DFT results

Crystal & Symmetry & System & Theory & Remark & Result \\
\hline
reaction of H3PO4 with the arsenic-doped oxide model cluster SiF3-OAs(OH)2 in water that breaks the Si–O bond & - & with 3 extra explicit water molecules and 1 M etchant, via an associative route & r2SCAN-D4/SMD//B3LYP-D4 & this method missed its lab check; in ωB97M-V/SMD it lies below a neighboring minimum, so is no barrier from that side; a structure keeps a stray imaginary mode & free energy of the H-transfer transition state TS3 relative to the isolated reactants at 25 °C 12.5 kJ mol⁻¹ \\
a 6-atom W cluster on α-cristobalite SiO2(101) with 4.9 Si-CH3 per nm² & - & lowest form found, unreacted with the surface & rev-vdW-DF2 & the same calculation in r2SCAN+rVV10 missed its lab check; rests on an intact structure that is metastable against reacting with the surface & energy released per atom when isolated adatoms aggregate into the cluster (positive if exothermic) 4.81 eV; single-atom removal energy, referenced to an isolated adatom on the surface 6.18 eV; E/atom above the bulk metal 3.62 eV; per-atom atomisation energy of the adsorbed cluster into gas-phase atoms, leaving the clean slab 5.11 eV; fragmentation energy into adsorbed clusters of 4 and 2 atoms 7.27 eV; fragmentation energy into adsorbed clusters of 3 and 3 atoms 7.51 eV \\
orthorhombic Pca2_1 ZrO2 with Gd and Ti on 6.25% and 3.12% of the cation sites and compensating V_O on 1.56% of the O sites & - & zero pressure, one Zr29Gd2TiO63 SQS & DFT-PBEsol & not checked against measurements & orientationally averaged ε∞ 5.48 \\
gas-phase reaction BEt2 → BEt + Et & - & - & a collision-limit estimate on ωB97M(2)//PBE0-D3(BJ) & not checked against measurements & upper limit of log10 k∞ (k∞ in s⁻¹) at 200 °C -14.7; upper limit of log10 k∞ (k∞ in s⁻¹) at 300 °C -8.7; upper limit of log10 k∞ (k∞ in s⁻¹) at 400 °C -4.6 \\
surface reaction HCHO_ads → HCO_ads + H_ads on single-crystal Ru(10-15) & - & - & RPBE//rev-vdW-DF2 & - & reaction barrier measured from the adsorbed reactant 0.26 eV; ETS relative to the gas-phase reactant -0.94 eV \\
one Cu atom on free-standing monolayer 1H-MoSe2 with two Se vacancies, one in each face and as close as they can be & - & - & rev-vdW-DF2 on r2SCAN+rVV10 geometries & the same calculation in r2SCAN+rVV10 missed its lab check & binding energy at the most stable site, relative to the free atom (positive = bound) 2.67 eV; saddle-point energy for permeation relative to the free atom -0.59 eV; energy at the most stable site relative to an adatom on the pristine sheet -1.44 eV; energy difference between the penetration transition state and an adatom on the pristine sheet, positive if the transition state is higher 0.63 eV \\
gaseous Cu(acac)2 & - & name: bis(acetylacetonato)copper & ωB97M-V//ωB97X-D3(BJ) & a ground state's spin is unsure & E(cation, optimized) − E(cation, neutral geometry) -0.38 eV \\
hydroxylated α-Al2O3(0001), with 15.3 bridging OH per nm² & - & surface O atom (bonded to H and 2 Al, and to In of the adsorbate; donating 2 H bonds to O; 0.1 Å above the adsorbate-free surface's top heavy atom) beside intact adsorbed InMe3, coverage 0.73 per nm² & r2SCAN ΔSCF on r2SCAN+rVV10 geometries & its lab check passed, but had no case like this & O 1s binding energy (referenced to the vacuum level of the adsorbate-free surface, calibrated to one measured line) 535.89 eV; XPS chemical shift of O 1s from the substrate component 1.65 eV; initial-state contribution to the O 1s core-level shift relative to the substrate peak 1.35 eV; O 1s final-state shift vs. the substrate line 0.30 eV \\
bare Si(001) slab with the (2×1) reconstruction & - & band of the Si-Si stretch of Si bonded to two Cl and two Si (mixed with the motion of the slab's own bonds; the lower in wavenumber of 2 such; one mode per cell) at the reacting site after the step SiCl2(g) → SiCl2* (at the two atoms of one dimer (bare Si and bare Si)), cell area 2.4 nm² & rev-vdW-DF2 & the product may have lower forms; less sure, as it couples to atoms that were held & harmonic vibrational wavenumber ν̃ 426 cm-1 \\
wurtzite GaN with Sr on 12.5% of the cation sites and Hf on 12.5% of the cation sites & - & stress-free, one quasi-random Ga36Sr6Hf6N48 cell & r2SCAN+rVV10 & the same calculation in HSE06 missed its lab check & computed energy band gap (counting any defect levels) 1.17 eV \\
surface reaction CH3N(CH2)NH2_ads → CH3N(CH)NH2_ads + H_ads on single-crystal Co(0001) & - & - & harmonic transition-state theory on rev-vdW-DF2 & this method missed its lab check on barriers & log10 of the forward rate constant in s⁻¹ at 200 °C 9.1; log10 of the forward rate constant in s⁻¹ at 300 °C 9.9; log10 of the forward rate constant in s⁻¹ at 400 °C 10.4; common logarithm of the rate constant of the back reaction in s⁻¹ per site, at 300 °C and unit coverages 7.7 \\
HfO2 & P21/c & baddeleyite structure, axes a < b < c, β = 100°, in compression along [001], other stresses relaxed & DFT (r2SCAN) & - & transverse strain perpendicular to the loading direction and to [010] at 0.8% compressive strain 0.0 %; transverse strain perpendicular to the loading direction and to [010] at 2% compressive strain 0.1 %; transverse strain perpendicular to the loading direction and to [010] at 4% compressive strain 0.2 %; transverse strain perpendicular to the loading direction and to [010] at 6% compressive strain 0.4 %; transverse strain perpendicular to the loading direction and to [010] at 8% compressive strain 0.7 %; transverse strain perpendicular to the loading direction and to [010] at 10% compressive strain 1.0 % \\
4H-SiC & - & B–vacancy defect pair (B_Si–v_Si), hh configuration (hexagonal Si site + hexagonal Si site), total magnetic moment 3 μB for q = -2 and 2 μB for q = -3, metastable configuration for q = -3 & hybrid DFT (HSE06) & the spin is unsure; the pair isn't bound at some charges; such barriers missed their lab check, and real ones can be far lower & Marcus barrier for electron capture in charge state -2 0.00 eV \\
ordered Hf0.5Zr0.5O2 & #7 & vacancy–H defect pair (v_O–H_i), chemically ordered alloy, most stable configuration at every charge state & hybrid DFT (HSE06) & the supercell may bias an open shell's anisotropy; its two charges lie on unlike sites or axes; not checked against measurements & thermodynamic transition level ε(-1/-2) relative to the valence band maximum at a hydrostatic volumetric strain of -1.5% 5.230 eV; thermodynamic transition level ε(-1/-2) relative to the valence band maximum at a hydrostatic volumetric strain of +1.5% 5.169 eV; thermodynamic transition level ε(-1/-2) relative to the valence band maximum under -2% biaxial strain in the (001) plane 4.960 eV; defect level E(-1/-2) − Ev, uniaxially stressed along [100] to -1% strain 5.154 eV; defect level E(-1/-2) − Ev, uniaxially stressed along [100] to +1% strain 5.246 eV \\
Ir(111) with 1.0 O per nm² on its terrace & - & etch step *IrO2 + *O → IrO3(g) (the Ir is an adatom, and takes O from the terrace), 1.02 nm² cell & r2SCAN+rVV10 & not checked against measurements; the open-shell product is less sure & ΔE_rxn including desorption of the products 4.15 eV; desorption energy (E_des) of the gas-phase product 3.19 eV \\
a-InGaZnO4 (cooling rate 270 K/ps) & - & O atom (bonded to 2 In and 2 Zn; 2.57 Å from the defect) at an O vacancy holding one H (charge -1; as H on metal; the missing O was bonded to 2 In, 1 Ga and 1 Zn; nearest metals Zn at 1.8 Å, In at 1.8 Å, Ga at 1.9 Å, In at 2.7 Å and Ga at 3.3 Å) & HSE06 on r2SCAN geometries & such values missed their lab check; a learned potential made the glass; it may ionize in a larger cell; metals trap two of the electrons, and in HSE06 such forms are almost never as stable as charge +1; includes a lasting rearrangement of the glass & ¹⁷O NMR quadrupolar coupling parameter C_Q 4.99 MHz \\
Ni & #225 & cadmium impurity atom on the (111) facet, substitutional Cd on an edge Ni site of the {100}-microfaceted (A) step of unreconstructed (557), terrace width 12.0 Å, Cd spacing 7.3 Å along the step & r2SCAN+rVV10 on rescaled PBEsol geometries & - & magnetic moment on the Cd atom 0.0 μB \\
amorphous 1:1:4 indium-gallium-zinc oxide & - & Zn atom (bonded to 4 O at 2.02 to 2.11 Å), sample 4, generated by quenching, no defect introduced & DFT (r2SCAN) & such values missed their lab check; a learned potential made the glass & ⁶⁷Zn NMR quadrupolar coupling parameter C_Q 24.6 MHz; ηQ 0.29 \\
unpassivated clean InP(110) surface & - & reaction CBr4(g) → CBr3* + Br* (dissociative adsorption; CBr3 goes to the P atom and Br to the In atom) at two top atoms that surface each other across a trough (bare In and bare P), 1.47 nm² surface cell & HSE06-D3(BJ)//r2SCAN+rVV10 & r2SCAN+rVV10 missed its lab check on barriers & activation barrier relative to the adsorbed state 0.59 eV; transition-state energy relative to the separated reactants -0.27 eV; maximum uphill energy along the reaction pathway, from any state to any later one 0.71 eV \\
(110) surface of molybdenum with a 2×1 superstructure of oxygen in threefold hollows at half-monolayer coverage & - & C atom (in CH3O; bonded to 3 H and O) of the adsorbed product of the step MeOH → OMe* + H* (MeOH dissociates at a bond to H), areal coverage of 0.89 per square nanometer & PBEsol ΔSCF on r2SCAN+rVV10 geometries & not checked against measurements; the product may have lower forms & core-level C 1s binding-energy shift (relative to C bonded to 3 H and O in gaseous MeOH, after adding the adsorbate-free surface's work function) -1.42 eV \\
gaseous IrClBr2⁻ & - & doublet, anion of: dibromochloroiridium & ωB97X-D3(BJ) & a ground state's spin is unsure & mode 1 harmonic frequency (6 modes sorted low to high) 57 cm-1; mode 2 harmonic frequency (6 modes sorted low to high) 70 cm-1; mode 3 harmonic frequency (6 modes sorted low to high) 110 cm-1; mode 4 harmonic frequency (6 modes sorted low to high) 238 cm-1; mode 5 harmonic frequency (6 modes sorted low to high) 276 cm-1; mode 6 harmonic frequency (6 modes sorted low to high) 345 cm-1 \\
CH3C/TaSi2(10-12) adlayer system with Si termination & - & surface cell area 1.53 nm² & rev-vdW-DF2 & the surface itself rearranges & work function Φ at 10.5 nm⁻² 3.42 eV; average net Bader charge on each adsorbate at 10.5 nm^-2 -1.58 e \\
amorphous 5:1:3 indium-gallium-zinc oxide & - & In atom (with a share of the trapped electrons; neighbours O at 2.12, 2.33 and 2.40 Å; H at 2.43 Å; nearest metal In at 2.84 Å; 1.89 Å from the defect) at an O vacancy holding one H (charge -1; as H on metal; the missing O was bonded to 3 In and 1 Zn; nearest metals In at 1.9 Å, Zn at 2.3 Å, In at 2.3 Å, In at 2.5 Å and In at 3.7 Å) & DFT (r2SCAN) & not checked against measurements; a learned potential made the glass; it may ionize in a larger cell; metals trap two of the electrons, and in HSE06 such forms are almost never as stable as charge +1; without the cell's charged background, about 0.2 eV higher per unit of positive charge; with the core hole its sign may differ & initial-state contribution to the In 1s binding energy shift from the average over In atoms in the defect-free film 0.43 eV; initial-state In 1s core-level binding energy shift relative to the same atom in the defect-free structure 0.51 eV \\
pristine (001) facet of C54-type TiSi2 & - & Cl atom (bonded to B, and to Ti of the surface; one of 3 alike) of intact adsorbed BCl3, areal coverage of 0.64 per square nanometer & r2SCAN ΔSCF on r2SCAN+rVV10 geometries & not checked against measurements; the thin slab distorts; the surface is metastable, as it has a lower form & Cl 2p3/2 binding energy shift relative to Cl bonded to B in gas-phase BCl3 (work function of the adsorbate-free surface added) -3.13 eV; initial-state term of ΔEB(Cl 2p3/2) relative to Cl attached to B in BCl3 gas, after adding the work function Φ of the adsorbate-free surface -0.40 eV; Cl 2p3/2 BE shift due to final-state effects, referenced to Cl bound to B in BCl3 vapor (WF of the adsorbate-free surface added to the BE) -2.73 eV \\